DFT results

[DFT (PBEsol)] YPtPdIn (P-3m1), neutral Y-on-In antisite (next to 6 Pd), 32-atom cell, from the pure elements: defect formation energy = -0.02 eV
[hybrid DFT (HSE06)] GeSi5 (P63mc, hexagonal), neutral germanium vacancy (VGe), germanium-rich, 48 atoms/cell (remark: doubtful: it includes the strain energy of another functional's geometry): defect formation energy = 4.38 eV
[DFT (PBEsol)] Sr2Mg4InGe3 (P-4m2), neutral Mg-on-Ge antisite (4-fold site), 30-atom cell, from the pure elements: defect formation energy = 0.58 eV
[TM] Ta5W (Cmmm, orthorhombic), neutral tantalum vacancy (VTa) (next to 12 Ta and 2 W), tantalum-rich, 24 atoms/cell (remark: doubtful: it includes the strain energy of another functional's geometry): defect formation energy = 3.96 eV
[hybrid DFT (HSE06)] In2Al5As6Sb (Cm, monoclinic), neutral aluminum vacancy (VAl) (site 2 of 5), 42-atom simulation cell, with respect to the elemental phases (remark: doubtful: it includes the strain energy of another functional's geometry): defect formation energy = 4.89 eV
[vdW-DF-C09] Pt3SeS3Te2 (P3m1, trigonal), neutral lithium interstitial defect (Li_i), 36-atom simulation cell, with respect to the elemental phases (remark: doubtful: it includes the strain energy of another functional's geometry): defect formation energy = -0.87 eV
[hybrid DFT (HSE06)] Hf2CoNiSi2 (R3m, rhombohedral), neutral nickel antisite on the silicon site (NiSi) (next to 3 Co and 1 Ni), 24-atom simulation cell, with respect to the elemental phases (remark: doubtful: it includes the strain energy of another functional's geometry): defect formation energy = 1.99 eV
[hybrid DFT (HSE06)] ordered Mg0.5Cd0.5S0.75Te0.25 (Cmmm, orthorhombic), neutral cadmium antisite on the magnesium site (CdMg), 32-atom simulation cell, with respect to the elemental phases (remark: doubtful: it includes the strain energy of another functional's geometry): defect formation energy = 1.56 eV
[PET-OMat-S (machine-learned potential)] LaIrAl (Pnma, orthorhombic), neutral iridium vacancy (VIr), 24-atom simulation cell, with respect to the elemental phases: defect formation energy = 2.11 eV
[DFT (LDA)] Hg2Zn3Se5 (Cm), neutral Hg-on-Se antisite (site 2 of 3), 30-atom cell, from the pure elements (remark: doubtful: it includes the strain energy of another functional's geometry): defect formation energy = 2.23 eV
[DFT (r2SCAN)] TaW2Mo (P4mm, tetragonal), neutral molybdenum antisite on the tungsten site (MoW) (14-fold site), 32-atom simulation cell, with respect to the elemental phases: defect formation energy = -0.10 eV
[DFT (LDA)] VPd9Zn2 (P4/mmm), neutral V-on-Zn antisite, 48-atom cell, from the pure elements (remark: doubtful: it includes the strain energy of another functional's geometry): defect formation energy = -0.23 eV